DFT results

At the PBE level, a sheet of B2CSe in R3m (2 layers) shows a calculated band gap of 0.43 eV.
At the LDA level, triclinic H5AsP2O10 in P-1 shows a formation enthalpy of -1.76 eV atom⁻¹.